compound	symmetry	theory	maximum longitudinal piezoelectric coefficient e$_{33}$* [C/m2]	maximum d$_{33}$ over all directions [pC/N]	maximum shear piezoelectric coefficient d [pC/N]	hydrostatic d coefficient magnitude [pC/N]	longitudinal piezoelectric g constant maximised over direction [mV m/N]	largest electromechanical coupling k_t² [%]
GaCa$_{3}$Na$_{3}$P$_{4}$	No. 186	r²SCAN	0.62	8.9	10.7	0.2	59.9	2.9